Simulation summary

InGaZnO4 quenched into the amorphous state at 270 K ps⁻¹, In atom (with a share of the trapped electrons; neighbours O at 2.22, 2.32 and 2.34 Å; nearest metal Zn at 2.77 Å; 4.44 Å from the defect) at interstitial H (charge -1; as a hydroxyl; nearest metals Ga at 2.4 Å, In at 2.5 Å, Zn at 2.5 Å, In at 2.8 Å and In at 2.8 Å) by HSE06 on r2SCAN geometries (remark: such values missed their lab check, which had only other elements; a learned potential made the glass; metals trap two of the electrons, and in HSE06 such forms are almost never as stable as charge +1; includes a lasting rearrangement of the glass) -> quadrupole coupling C_Q of ¹¹⁵In -327 MHz, field-gradient asymmetry η 0.33
am-SiO2 with a surface concentration of 4.1 Si-CH3 moieties per nm², Zr atom (in a molecule with no bond to the surface; bonded to 4 N) of intact adsorbed Zr(NEtMe)4, coverage = 0.69/nm2 by PBEsol ΔSCF on r2SCAN+rVV10 geometries (remark: not checked against measurements; one small patch, and a learned potential made the glass; less sure for a transition metal in a compound) -> core-level Zr 3d5/2 binding-energy shift (relative to Zr bonded to 4 N in gaseous Zr(NEtMe)4) -0.68 eV